{"compound": "PtS2Cl2", "space_group": "C2/m", "system": "[010] axis strained uniaxially by +2.4%", "method": "r2SCAN+D3(BJ)", "calculated smallest direct gap [eV]": 0.822}
{"compound": "YZr2NbO8", "space_group": "I-4", "system": "on the lattice of LaZr2NbO8", "method": "GW (G0W0@r2SCAN)", "calculated smallest direct gap [eV]": 5.250}
{"compound": "AgSiP", "space_group": "R3m", "method": "r2SCANh", "calculated smallest direct gap [eV]": 1.798}
{"compound": "tetragonal BaO2", "space_group": "I4/mmm", "system": "biaxial ε∥ = -3%, (110) plane", "method": "GLLB-SC", "calculated smallest direct gap [eV]": 5.229}